Formula; Symmetry; System; Theory; Remark; Result
SnSi7; P21/m; +0.8% uniaxial strain along [001]; MACE-MPA-0 (machine-learned potential); -; "E_strained − E_unstrained 0.533 meV/atom; uniaxial stress (+ tensile, − compressive) 0.972 GPa"
GeSi3O8; Pmmm; -1% uniaxial strain along [001]; CHGNet 0.3.0+D3(BJ) (machine-learned potential); -; "E_strained − E_unstrained 1.229 meV/atom; uniaxial stress (+ tensile, − compressive) -4.823 GPa"
Pb3SnSe4; P4/mmm; +2.4% uniaxial strain along [110]; PBE; -; "E_strained − E_unstrained 5.304 meV/atom; uniaxial stress (+ tensile, − compressive) 2.337 GPa"
WMoSi2C4; P3m1; -1% biaxial strain in the (0001) plane; PET-OMAD-S (machine-learned potential); -; "E_strained − E_unstrained 2.833 meV/atom; mean in-plane stress σ∥ (positive = tensile) -3.943 GPa"
tetragonal RbZn4As3; P4/mmm; uniaxial strain ∥ [110]: +0.8%; CHGNet 0.3.0+D3(BJ) (machine-learned potential); -; "E_strained − E_unstrained 0.106 meV/atom; uniaxial stress (+ tensile, − compressive) 0.168 GPa"
monoclinic Sn2GeSiO8; Pm; -1.5% biaxial strain parallel to (001); SevenNet-0+D3(BJ) (machine-learned potential); -; "E_strained − E_unstrained 4.103 meV/atom; mean in-plane stress σ∥ (positive = tensile) -4.206 GPa"
cinnabar-phase CdTe; -; +1.5% biaxial strain parallel to (0001); PBE; -; "E_strained − E_unstrained 1.658 meV/atom; mean in-plane stress σ∥ (positive = tensile) 0.610 GPa"
monoclinic Ge2SiN4; Pm; uniaxial strain ∥ [010]: +1%; LDA; -; "E_strained − E_unstrained 1.438 meV/atom; uniaxial stress (+ tensile, − compressive) 4.108 GPa"
trigonal HgZn3Se2Te2; P3m1; +1.5% biaxial strain parallel to (0001); PBEsol+U; -; "E_strained − E_unstrained 3.199 meV/atom; mean in-plane stress σ∥ (positive = tensile) 1.319 GPa"
tetragonal HfTlAlBi2; P-4m2; -1.6% biaxial strain parallel to (100); PET-OMAD-S (machine-learned potential); -; "E_strained − E_unstrained 3.012 meV/atom; mean in-plane stress σ∥ (positive = tensile) -1.017 GPa"
Sn2SeTe; Amm2; -3% biaxial strain in the (001) plane; rev-vdW-DF2; -; "E_strained − E_unstrained 21.74 meV/atom; mean in-plane stress σ∥ (positive = tensile) -4.098 GPa"
hexagonal Al2SeS; P-6m2; -3.6% biaxial strain parallel to (0001); PBE+D3(BJ); -; "E_strained − E_unstrained 25.18 meV/atom; mean in-plane stress σ∥ (positive = tensile) -5.156 GPa"
orthorhombic TlBiMo2O6; Pmm2; +1.5% biaxial strain parallel to (100); rev-vdW-DF2; doubtful; E_strained − E_unstrained 5.798 meV/atom
Ta5NbC6; Pmmm; -0.75% biaxial strain in the (001) plane; PBEsol; -; "E_strained − E_unstrained 2.893 meV/atom; mean in-plane stress σ∥ (positive = tensile) -5.573 GPa"
FeAsS; P21/c; -2.25% biaxial strain in the (001) plane, other dimensions held; r2SCAN; -; "E_strained − E_unstrained 20.02 meV/atom; mean in-plane stress σ∥ (positive = tensile) -10.57 GPa"
monoclinic SnSiGe2; Cm; -2% biaxial strain parallel to (100); PET-OMAD-S (machine-learned potential); -; "E_strained − E_unstrained 7.360 meV/atom; mean in-plane stress σ∥ (positive = tensile) -2.409 GPa"
2H-CuAlO2; P6_3/mmc; uniaxial strain ∥ [0001]: -4.5%; optB88-vdW; -; "E_strained − E_unstrained 35.63 meV/atom; uniaxial stress (+ tensile, − compressive) -24.81 GPa"
Sr2H2ClBr; P4mm; +6.75% shear strain between [110] and [001]; rev-vdW-DF2; -; "E_strained − E_unstrained 7.633 meV/atom; stress in shear 1.773 GPa"
rhombohedral Pb2ZrTiO6; R3m; +0.8% biaxial strain parallel to (0001); CHGNet 0.3.0 (machine-learned potential); -; "E_strained − E_unstrained 1.132 meV/atom; mean in-plane stress σ∥ (positive = tensile) 1.627 GPa"
trigonal Sn2GePb; P3m1; uniaxial strain ∥ [0001]: -3%; PBEsol; doubtful; E_strained − E_unstrained 6.761 meV/atom
monoclinic LaYN2; C2/m; shear strain of +0.75% between the [010] and [001] directions; PBEsol; -; "E_strained − E_unstrained 0.264 meV/atom; stress in shear 0.690 GPa"
orthorhombic SiO2; Ima2; -2.4% biaxial strain parallel to (001); non-SCC DFTB (tight binding); -; "E_strained − E_unstrained 7.807 meV/atom; mean in-plane stress σ∥ (positive = tensile) -3.112 GPa"
NiAs-type BaO; -; +1% biaxial strain parallel to (0001); PBE+SOC; -; "E_strained − E_unstrained 2.120 meV/atom; mean in-plane stress σ∥ (positive = tensile) 1.595 GPa"
monoclinic W4SeS7; Cm; -2.4% equibiaxial strain in (100), other strain components zero; GFN1-xTB (tight binding); -; "E_strained − E_unstrained 15.47 meV/atom; mean in-plane stress σ∥ (positive = tensile) -6.312 GPa"
monoclinic HfTa2Mo2C5; C2/m; shear strain of +3% between the [100] and [010] directions; MACE-MPA-0 (machine-learned potential); -; "E_strained − E_unstrained 7.356 meV/atom; stress in shear 7.011 GPa"
trigonal GaAl2PAs2; P3m1; ε = +1.5% along [0001], all other strain components zero; PET-MAD-S 1.6 (machine-learned potential); -; "E_strained − E_unstrained 2.153 meV/atom; uniaxial stress (+ tensile, − compressive) 2.094 GPa"
trigonal Mo4SSe7; P3m1; -2% biaxial strain parallel to (0001); PET-MAD-S 1.6+D3(BJ) (machine-learned potential); -; "E_strained − E_unstrained 10.17 meV/atom; mean in-plane stress σ∥ (positive = tensile) -4.214 GPa"
O3-NaScO2; R-3m; uniaxial strain ∥ [0001]: -2.4%; PBE; -; "E_strained − E_unstrained 3.751 meV/atom; uniaxial stress (+ tensile, − compressive) -3.906 GPa"
trigonal WMoS4; P-3m1; +1% equibiaxial strain in (0001), other strain components zero; SevenNet-0+D3(BJ) (machine-learned potential); -; "E_strained − E_unstrained 3.175 meV/atom; mean in-plane stress σ∥ (positive = tensile) 2.857 GPa"
monoclinic WMoSi4; C2/m; -1% biaxial strain parallel to (001); PET-OMAD-S (machine-learned potential); -; "E_strained − E_unstrained 4.220 meV/atom; mean in-plane stress σ∥ (positive = tensile) -5.026 GPa"
monoclinic Zr2CN; C2/m; +2.4% biaxial strain parallel to (001); PET-MAD-S 1.6 (machine-learned potential); -; "E_strained − E_unstrained 21.42 meV/atom; mean in-plane stress σ∥ (positive = tensile) 10.82 GPa"
orthorhombic MgZnSiO4; Imma; uniaxial strain ∥ [001]: +1.2%; SevenNet-0 (machine-learned potential); -; "E_strained − E_unstrained 0.803 meV/atom; uniaxial stress (+ tensile, − compressive) 2.163 GPa"